[HSE06] VTi3O6 [R3] (remark: doubtful): total magnetic moment per atom = 0.1 μ_B/atom